V2RhPd2 (space group I4/mmm), (001) surface, 9.4 Å film
functional: vdW-DF-cx
remark: doubtful: it includes the strain energy of another functional's geometry
surface energy γ: 1.65 J/m²

AgCuGeSe3 (space group Cc, No. 9), (010) face, 12.1 Å slab
functional: HSE06
remark: doubtful: it includes the strain energy of another functional's geometry
surface energy γ: 0.28 J/m²

Cs2LiSb (space group Cmcm, No. 63), (010) face, 21.8 Å slab
functional: HISS
remark: doubtful: it includes the strain energy of another functional's geometry
surface energy γ: 0.41 J/m²

Mg2Pd3Sb (space group P-3m1, No. 164), (11-20) face, 4.5 Å slab
functional: r2SCAN+D3(BJ)
surface energy γ: 1.22 J/m²

Co2PtNi (space group I4/mmm, No. 139), (100) face, 3.6 Å slab
functional: HSE12s
remark: doubtful: it includes the strain energy of another functional's geometry
surface energy γ: 1.45 J/m²

Ti5C4O (space group Immm, No. 71), (001) face, 22.8 Å slab
functional: LDA
remark: doubtful: it includes the strain energy of another functional's geometry
surface energy γ: 3.88 J/m²

full-Heusler TiMn2Ge, (110) face, 4.1 Å slab
functional: SevenNet-l3i5 (machine-learned potential)
surface energy γ: 1.90 J/m²

GaB4As5 (space group Imm2, No. 44), (100) face, 5.2 Å slab
functional: WC
remark: doubtful: it includes the strain energy of another functional's geometry
surface energy γ: 1.25 J/m²

α-cristobalite germanium(IV) oxide, (100) face, 5.0 Å slab
functional: TM
remark: doubtful: it includes the strain energy of another functional's geometry
surface energy γ: 0.49 J/m²

HfTiNbSn (space group P4mm, No. 99), (110) face, 9.9 Å slab
functional: r2SCAN
surface energy γ: 1.63 J/m²

Au3Cu2 (space group C2/m, No. 12), (001) face, 13.4 Å slab
functional: HSE06
remark: doubtful: it includes the strain energy of another functional's geometry
surface energy γ: 1.10 J/m²
measured: Cu0.4Au0.6 (alloy): mean surface energy = 0.91 J/m² (1123 K)

TiCo6Al5 (space group Cmmm), (010) surface, 18.1 Å film
functional: BLYP
remark: doubtful: it includes the strain energy of another functional's geometry
surface energy γ: 1.22 J/m²

Sn6S2SeTe3 (space group C2/m, No. 12), (010) face, 6.4 Å slab
functional: LDA
remark: doubtful: it includes the strain energy of another functional's geometry
surface energy γ: 0.61 J/m²

ZrPtGa2 (space group Pnma, No. 62), (001) face, 4.9 Å slab
functional: HSE12
remark: doubtful: it includes the strain energy of another functional's geometry
surface energy γ: 1.78 J/m²

Mg3PdAu (space group Cmcm, No. 63), (001) face, 9.4 Å slab
functional: TM
remark: doubtful: it includes the strain energy of another functional's geometry
surface energy γ: 1.18 J/m²

Ca6PdBi2 (space group P-62m, No. 189), (10-10) face, 21.7 Å slab
functional: r2SCAN
surface energy γ: 0.53 J/m²